First-principles data

a-SiO2 (4.1 OH/nm²), reaction O-H* + GeH4 → O-GeH3* + H2, 1.45 nm² cell, gas at 10 Pa
functional: transition-state theory on r2SCAN+rVV10
remark: this method missed its lab check on sticking probabilities; one patch of a glass that a learned potential made; the adsorbed and transition states count from slightly different forms of the surface; the slab has a lower form
log10(r_net / s⁻¹) per site at 150 °C, competing reactions neglected: -15.7
log10(r_net / s⁻¹) per site at 250 °C, competing reactions neglected: -12.5
log10(r_net / s⁻¹) per site at 350 °C, competing reactions neglected: -10.3
log10(r_net / s⁻¹) per site at 450 °C, competing reactions neglected: -8.6